Simulation summary

crystal & case & functional & remark & result \\
\hline
β-Si$_{3}$N$_{4}$(0001) (6.0 OH/nm², 6.0 NH/nm²) after Cl substitution of 0.7 OH/nm² & 1.50 nm² cell & r²SCAN+rVV10 & the starting surface has a lower form & mean QTAIM (Bader) atomic charge of added Cl bonded to 1 Si -0.79 e; average Cl-Si distance for added Cl with 1 bonded Si neighbors 2.074 Å \\
anatase TiO$_{2}$(101) with 1.7 HCl per nm² adsorbed on the clean surface & 1.16 nm² cell & r²SCAN+rVV10 & - & mean QTAIM (Bader) atomic charge of added Cl bonded to 1 Ti -0.59 e; average Cl-Ti distance for added Cl with 1 bonded Ti neighbors 2.291 Å \\
(0001) surface of fluorinated α-Al$_{2}$O$_{3}$, 15.3 bridging fluorine atoms per nm², with a further 4.4 HF per nm² adsorbed & 1.37 nm² cell & r²SCAN+rVV10 & a rebuilt layer, which a real surface needn't reach & mean QTAIM (Bader) atomic charge of added F bonded to 1 H -0.75 e; average F-H distance for added F with 1 bonded H neighbors 0.978 Å \\
α-quartz SiO2(0001) with 9.7 geminal silanols per nm², after adsorbing 5.6 HCl per nm² & 1.44 nm² cell & r²SCAN+rVV10 & - & mean QTAIM (Bader) atomic charge of added Cl bonded to 1 H -0.41 e; average Cl-H distance for added Cl with 1 bonded H neighbors 1.338 Å \\
bixbyite-type In$_{2}$O$_{3}$(111) prefluorinated with 3.4 F/nm² in bridge sites, after uptake of 0.6 HF/nm² & 1.78 nm² cell & r²SCAN+rVV10 & - & mean QTAIM (Bader) atomic charge of added H bonded to 1 O 0.59 e; average H-O distance for added H with 1 bonded O neighbors 0.967 Å \\
otherwise bare amorphous InGaZnO$_{4}$ slab carrying 1.7 adsorbed HF per nm² & 1.16 nm² cell & r²SCAN+rVV10 & a rebuilt layer, which a real surface needn't reach; one patch of a glass that a learned potential made & mean QTAIM (Bader) atomic charge of added H bonded to 1 O 0.60 e; average H-O distance for added H with 1 bonded O neighbors 0.964 Å \\
single layer of MoS$_{2}$ in which 5.7 S per nm² have been exchanged for Cl & 1.40 nm² cell & r²SCAN+rVV10 & a rebuilt layer, which a real surface needn't reach & mean QTAIM (Bader) atomic charge of added Cl bonded to 3 Mo -0.59 e; average Cl-Mo distance for added Cl with 3 bonded Mo neighbors 2.528 Å \\
w-ZnO(10-10) (wurtzite) following HBr adsorption on the clean surface to θ = 1.5 nm⁻² & 1.34 nm² cell & r²SCAN+rVV10 & - & mean QTAIM (Bader) atomic charge of added Br bonded to 2 Zn -0.57 e; average Br-Zn distance for added Br with 2 bonded Zn neighbors 2.514 Å \\
AlN(10-10), with one OH on each top Al and one H on each top N, after replacing 6.5 OH per nm² by Cl & 0.93 nm² cell & r²SCAN+rVV10 & the starting surface has a lower form & mean QTAIM (Bader) atomic charge of added Cl bonded to 1 Al -0.82 e; average Cl-Al distance for added Cl with 1 bonded Al neighbors 2.115 Å \\
initially bare Cu(111), after adsorbing 18.2 Cl per nm² & 0.66 nm² cell & r²SCAN+rVV10 & a rebuilt layer, which a real surface needn't reach; r2SCAN+rVV10's magnetism here may be an artefact & mean QTAIM (Bader) atomic charge of added Cl bonded to 3 Cu -0.56 e; average Cl-Cu distance for added Cl with 3 bonded Cu neighbors 2.363 Å \\
initially clean Al(110) after adsorption of 8.9 S atoms per nm² & 0.90 nm² cell & r²SCAN+rVV10 & a rebuilt layer, which a real surface needn't reach & mean QTAIM (Bader) atomic charge of added S bonded to 3 Al -1.60 e; average S-Al distance for added S with 3 bonded Al neighbors 2.348 Å \\
initially clean Mo(110) after adsorption of 3.6 S atoms per nm² & 0.84 nm² cell & r²SCAN+rVV10 & - & mean QTAIM (Bader) atomic charge of added S bonded to 4 Mo -0.90 e; average S-Mo distance for added S with 4 bonded Mo neighbors 2.578 Å \\
initially bare Ru(0001), after adsorbing 11.9 S per nm² & 0.76 nm² cell & r²SCAN+rVV10 & a rebuilt layer, which a real surface needn't reach & mean QTAIM (Bader) atomic charge of added S bonded to 3 Ru -0.39 e; average S-Ru distance for added S with 3 bonded Ru neighbors 2.294 Å \\
initially clean TiN(100) after adsorption of 11.2 F atoms per nm² & 0.71 nm² cell & r²SCAN+rVV10 & the slab may be too thin & mean QTAIM (Bader) atomic charge of added F bonded to 1 Ti -0.56 e; average F-Ti distance for added F with 1 bonded Ti neighbors 1.737 Å \\
HBr-adsorbed MgO(100) (surface density 2.8 HBr nm⁻², no preadsorbed species) & 1.41 nm² cell & r²SCAN+rVV10 & a rebuilt layer, which a real surface needn't reach & mean QTAIM (Bader) atomic charge of added Br bonded to 2 Mg -0.85 e; average Br-Mg distance for added Br with 2 bonded Mg neighbors 2.625 Å \\
otherwise bare amorphous HfO$_{2}$ slab carrying 10.0 adsorbed HBr per nm² & 1.20 nm² cell & r²SCAN+rVV10 & a rebuilt layer, which a real surface needn't reach; one patch of a glass that a learned potential made & mean QTAIM (Bader) atomic charge of added Br bonded to 1 Hf -0.61 e; average Br-Hf distance for added Br with 1 bonded Hf neighbors 2.578 Å \\
reconstructed fluorinated monoclinic ZrO$_{2}$(-111) surface bearing F, after adsorption of 6.0 HF/nm² & 1.33 nm² cell & r²SCAN+rVV10 & a rebuilt layer, which a real surface needn't reach & mean QTAIM (Bader) atomic charge of added H bonded to 1 O 0.66 e; average H-O distance for added H with 1 bonded O neighbors 0.983 Å \\
initially clean Pt(111) after adsorption of 7.5 H atoms per nm² & 0.80 nm² cell & r²SCAN+rVV10 & r2SCAN+rVV10's magnetism here may be an artefact & mean QTAIM (Bader) atomic charge of added H bonded to 1 Pt 0.03 e; average H-Pt distance for added H with 1 bonded Pt neighbors 1.543 Å \\
(100)-(2×1) Si$_{0.5}$Ge$_{0.5}$ with a single H on each dimer atom, after trading 6.5 H per nm² for I & 1.23 nm² cell & r²SCAN+rVV10 & one random arrangement of the alloy & mean QTAIM (Bader) atomic charge of added I bonded to 1 Ge -0.29 e; average I-Ge distance for added I with 1 bonded Ge neighbors 2.539 Å \\
initially bare CoSi2(111), ending in a Si-Co-Si trilayer, after adsorbing 8.2 H per nm² & 1.10 nm² cell & r²SCAN+rVV10 & - & mean Bader charge (added H bonded to 1 Co and 1 Si) -0.45 e; mean H-Co bond length (added H bonded to 1 Co and 1 Si) 1.581 Å; mean H-Si bond length (added H bonded to 1 Co and 1 Si) 1.716 Å \\
monolayer H-terminated Si(110) (one H per top Si atom) after adsorbing 4.8 HF molecules per nm² & 1.25 nm² cell & r²SCAN+rVV10 & a rebuilt layer, which a real surface needn't reach & mean QTAIM (Bader) atomic charge of added F bonded to 1 Si -0.87 e; average F-Si distance for added F with 1 bonded Si neighbors 1.582 Å \\
initially clean Ir(111) after adsorption of 5.2 Cl atoms per nm² & 0.76 nm² cell & r²SCAN+rVV10 & - & average net charge from Bader analysis per added Cl atom in the fcc hollow position, coordinated by 3 Ir -0.38 e; mean bond length d_Cl–Ir of an fcc-site Cl adatom bonded to 3 Ir 2.514 Å \\
rearranged hydroxyl-terminated (OH) hexagonal La$_{2}$O$_{3}$(0001) slab after HF adsorption at 0.8 molecules nm⁻² & 1.20 nm² cell & r²SCAN+rVV10 & a rebuilt layer, which a real surface needn't reach & mean QTAIM (Bader) atomic charge of added H bonded to 1 O 0.53 e; average H-O distance for added H with 1 bonded O neighbors 0.962 Å \\
initially clean Rh(100) after adsorption of 13.9 O atoms per nm² & 1.15 nm² cell & r²SCAN+rVV10 & a rebuilt layer, which a real surface needn't reach; its electronic state is in doubt & mean QTAIM (Bader) atomic charge of added O bonded to 3 Rh -0.72 e; average O-Rh distance for added O with 3 bonded Rh neighbors 1.974 Å \\
initially clean NiAl(110) after adsorption of 1.1 S atoms per nm² & 0.92 nm² cell & r²SCAN+rVV10 & - & mean Bader charge (added S bonded to 2 Al and 2 Ni) -1.16 e; mean S-Ni bond length (added S bonded to 2 Al and 2 Ni) 2.241 Å; mean S-Al bond length (added S bonded to 2 Al and 2 Ni) 2.427 Å \\
initially clean W(110) after adsorption of 7.1 Cl atoms per nm² & 0.85 nm² cell & r²SCAN+rVV10 & - & mean QTAIM (Bader) atomic charge of added Cl bonded to 3 W -0.61 e; average Cl-W distance for added Cl with 3 bonded W neighbors 2.586 Å \\
a rearranged form of bare β-Ga2O3(010), after adsorbing 10.2 HCl per nm² & 1.37 nm² cell & r²SCAN+rVV10 & a rebuilt layer, which a real surface needn't reach & mean QTAIM (Bader) atomic charge of added H bonded to 1 O 0.63 e; average H-O distance for added H with 1 bonded O neighbors 0.978 Å \\
HF-adsorbed GaAs(110) (surface density 2.2 HF nm⁻², no preadsorbed species) & 1.35 nm² cell & r²SCAN+rVV10 & - & mean QTAIM (Bader) atomic charge of added H bonded to 1 As -0.16 e; average H-As distance for added H with 1 bonded As neighbors 1.506 Å \\
initially clean RuAl(110) after adsorption of 1.0 H atoms per nm² & 1.00 nm² cell & r²SCAN+rVV10 & r2SCAN+rVV10's magnetism here may be an artefact & mean QTAIM (Bader) atomic charge of added H bonded to 2 Ru -0.39 e; average H-Ru distance for added H with 2 bonded Ru neighbors 1.793 Å \\